Compound  Space group  Case  Method  Remark  Result
BN  -  lattice N atom given an initial recoil energy, hexagonal BN structure, bonded to 3 B, 192-atom cell at 0 K, at r2SCAN+rVV10's lattice, kicked about 3° off [10-10], 57° from pointing at a bonded neighbour, on a line that passes 0.1 Å from the B atom 2.9 Å ahead, one trajectory after a recoil of 32.6 eV  RPBE on r²SCAN geometries  not checked against measurements  trajectory's peak potential energy above that of the defect-free crystal 24.44 eV
InGaZnO<sub>4</sub>  -  lattice O atom given an initial recoil energy, layered Ga/Zn-ordered structure (b < a < c), PKA bonded to 1 Ga and 3 In, 182-atom supercell at 0 K, recoil along [-0.05 1 0.05], 39° from aiming at a bonded neighbour, passing 0.5 Å from the O atom 3.3 Å ahead, one trajectory after a 15.7 eV recoil  r2SCAN  not checked against measurements; may be off, as a trajectory didn't conserve energy well; may depend on the k-points and the cell's size  trajectory's peak potential energy above that of the defect-free crystal 11.72 eV
WSe<sub>2</sub>  -  lattice Se atom given an initial recoil energy, 2H polytype, bonded to 3 W, 150-atom supercell at 0 K, r2SCAN+rVV10 lattice, recoil along [-1 0.24 0.76 0.03], 38° off a bond direction, passing 1.0 Å from the Se atom 3.1 Å ahead, single trajectory at 27.1 eV recoil  PBEsol on r²SCAN geometries  not checked against measurements  trajectory's peak potential energy above that of the defect-free crystal 18.85 eV
MoS<sub>2</sub>  -  lattice Mo atom given an initial recoil energy, polytype 2H, knock-on atom with 6 bonds to S, 150-atom box at 0 K, r2SCAN+rVV10 cell parameters, knock-on direction roughly 3° from [-1010] and 38° away from heading toward a bonded neighbor, S atom 1.9 Å ahead lying 1.5 Å off the launch axis, initial kinetic energy 42.8 eV, one simulation  PBEsol on r²SCAN geometries  not checked against measurements  trajectory's peak potential energy above that of the defect-free crystal 31.76 eV
AlAs  F-43m  lattice As atom given an initial recoil energy, 17.2 eV PKA bonded to 4 Al, 144-atom supercell, 0 K, recoil along [0.75 0.4 1], 54° from the direction to a bonded neighbor, impact parameter 1.4 Å relative to the As atom 3.8 Å ahead, single trajectory  r²SCAN molecular dynamics  -  ΔE<sub>pot</sub> at 60.27 fs (relative to the pristine crystal) 9.94 eV; ΔE<sub>pot</sub> at 92.13 fs (relative to the pristine crystal) 11.30 eV; ΔE<sub>pot</sub> at 134.41 fs (relative to the pristine crystal) 13.86 eV; ΔE<sub>pot</sub> at 201.93 fs (relative to the pristine crystal) 12.80 eV; ΔE<sub>pot</sub> at 304.2 fs (relative to the pristine crystal) 12.44 eV; ΔE<sub>pot</sub> at 450.29 fs (relative to the pristine crystal) 11.86 eV
Sb2Te3  -  recoiling Sb atom, tetradymite structure, bonded to 6 Te, 140-atom cell at 0 K, at r2SCAN+rVV10's lattice, kicked along [-1 0.13 0.87 0.07], 18° from pointing at a bonded neighbour, on a line that passes 0.9 Å from the Te atom 2.8 Å ahead, one trajectory after a recoil of 32.6 eV  r²SCAN molecular dynamics  -  ΔE<sub>pot</sub> at 7.58 fs (relative to the pristine crystal) 1.00 eV; ΔE<sub>pot</sub> at 10.78 fs (relative to the pristine crystal) 2.57 eV; ΔE<sub>pot</sub> at 15.81 fs (relative to the pristine crystal) 7.54 eV; ΔE<sub>pot</sub> at 23.96 fs (relative to the pristine crystal) 13.81 eV; ΔE<sub>pot</sub> at 33.9 fs (relative to the pristine crystal) 5.17 eV; ΔE<sub>pot</sub> at 50.28 fs (relative to the pristine crystal) 6.27 eV
InGaAs<sub>2</sub>  -  lattice In atom given an initial recoil energy, CuAu-type ordered zincblende, As_4 first-neighbour shell, 144 atoms, T = 0 K, direction [1 0.68 -0.52] at 62° to the closest bond, passing 1.3 Å from the As atom 4.7 Å ahead, one MD run with a 10.9 eV recoil  r2SCAN  not checked against measurements  trajectory's peak potential energy above that of the defect-free crystal 8.50 eV
SiC  P63mc  recoiling Si atom, 4H polytype, on one of the polytype's inequivalent sites, bonded to 4 C, 192-atom cell at 0 K, kicked along [1 -0.61 -0.39 0.7], 33° from pointing at a bonded neighbour, on a line that passes 0.7 Å from the Si atom 3.0 Å ahead, one trajectory after a recoil of 81 eV  HSE06 on r²SCAN geometries  not checked against measurements  trajectory's peak potential energy above that of the defect-free crystal 64.83 eV
GaP  F-43m  lattice P atom given an initial recoil energy, 14.3 eV PKA bonded to 4 Ga, 144-atom supercell, 0 K, recoil along [0.75 0.4 1], 54° from the direction to a bonded neighbor, impact parameter 1.3 Å relative to the P atom 3.6 Å ahead, single trajectory  HSE06 on r²SCAN geometries  not checked against measurements  trajectory's peak potential energy above that of the defect-free crystal 12.51 eV
WS<sub>2</sub>  -  lattice W atom given an initial recoil energy, 2H polytype, bonded to 6 S, 150-atom supercell at 0 K, r2SCAN+rVV10 lattice, recoil along [-1 0.73 0.27 -0.02], 55° off a bond direction, passing 0.8 Å from the W atom 3.1 Å ahead, single trajectory at 51.4 eV recoil  RPBE on r²SCAN geometries  not checked against measurements  trajectory's peak potential energy above that of the defect-free crystal 38.07 eV
AlF<sub>3</sub>  -  lattice F atom given an initial recoil energy, α-AlF<sub>3</sub> lattice, atom bound to 2 Al, 176-atom simulation cell, 0 K, knock-on along [-0.74 -0.26 1 0.58], 97° from the nearest bond direction, trajectory line passing 0.1 Å from the F atom 2.9 Å in front, single simulation with 24.8 eV given to the recoil  r2SCAN  not checked against measurements  trajectory's peak potential energy above that of the defect-free crystal 16.08 eV
GaN  P6<sub>3</sub>mc  lattice Ga atom given an initial recoil energy, wurtzite, coordinated by 4 N, 192-atom supercell at 0 K, recoil direction about 3° from [11-20] and 33° from the direction to a bonded neighbor, impact parameter 0.2 Å with the Ga atom 3.2 Å ahead, single trajectory at a recoil energy of 74 eV  HSE06 on r²SCAN geometries  not checked against measurements; the pseudopotentials are a few % off in the closest collision  trajectory's peak potential energy above that of the defect-free crystal 51.09 eV
SiO<sub>2</sub>  -  lattice Si atom given an initial recoil energy, alpha-quartz lattice, 180-atom simulation box at 0 K, single 35.7 eV recoil event along [0.27 -1 0.73 -0.64] from a site 4-fold coordinated by O, 49° off head-on with a bonded neighbor, O atom 3.3 Å along and 1.2 Å off the launch line  RPBE on r²SCAN geometries  not checked against measurements  trajectory's peak potential energy above that of the defect-free crystal 27.18 eV